Computed values

[HSE06] 4H-silicon carbide, complex formed by scandium at the silicon position and vanadium at the silicon position, 4H polytype, charge -1, spin 1/2, on the quasi-cubic site of Si and the quasi-cubic site of Si, about C1 symmetry, nucleus: Si with 4 C at 1.86 to 1.89 Å, 3.07 Å from the atom with the most spin, mean of 2 alike (remark: the isotropic part lacks core polarization): smallest-magnitude principal value of the ²⁹Si hyperfine tensor = -22.8 MHz, median-magnitude eigenvalue of A(²⁹Si) = -23.2 MHz, silicon-29 hyperfine interaction along the principal axis of strongest coupling = -27.8 MHz
[HSE06] diamond cubic silicon [Fd-3m, cubic], gold–iron complex (Au_Si–Fe_i), charge +1, spin 1, about Cs symmetry, nucleus: Si with 4 Si at 2.34 to 2.36 Å, 5.93 Å from the atom with the most spin (remark: may be spin-contaminated; the isotropic part lacks core polarization): smallest-magnitude principal value of the ²⁹Si hyperfine tensor = 4.95 MHz, median-magnitude eigenvalue of A(²⁹Si) = 5.39 MHz, silicon-29 hyperfine interaction along the principal axis of strongest coupling = 11.5 MHz